Calculations on K(Al) in InAl7N8 [Cm] (ordered compound, not a random alloy, Wyckoff site 2a, 4 × N at d_avg = 1.91 Å) with r²SCAN yield a distance from the K atom to its nearest neighbour, N (charge -1) of 2.34 Å, a displacement of the K atom from the lattice site (charge -1) of 0.18 Å, a distance from the K atom to its nearest neighbour, N (charge -2) of 2.40 Å and a displacement of the K atom from the lattice site (charge -2) of 0.14 Å.